Simulation summary

At the hybrid DFT (HSE06) level, a neutral Pb-on-Se antisite (site 1 of 3) in Pb4Cd2Se5Te [P-3m1] (36-atom cell) shows a calculated max. energy gap near E$_{F}$ of 0.218 eV, a calculated HOMO-LUMO gap of 0.084 eV, a total magnetization of the cell of 0.000 μB and a maximum site-projected spin moment of 0.000 μB. According to r²SCAN+D3(BJ), a P-for-S substitution (P$_{S}$) (site 2 of 6) in ordered WS$_{1.5}$Te$_{0.5}$ [P3m1, trigonal] (site fraction 1/18) (remark: doubtful) has a calculated max. energy gap near E$_{F}$ of 0.271 eV. At the hybrid DFT (HSE06) level, a H-for-O substitution (H$_{O}$) (site 4 of 5) in pseudowollastonite-type O$_{3}$SiSr (site fraction 1/18) shows a calculated max. energy gap near E$_{F}$ of 6.239 eV and a calculated HOMO-LUMO gap of 0.000 eV. At the hybrid DFT (HSE06) level, AgAuCl$_{6}$Fr$_{2}$ [I4/mmm, tetragonal] shows a calculated max. energy gap near E$_{F}$ of 2.078 eV and a calculated HOMO-LUMO gap of 1.351 eV.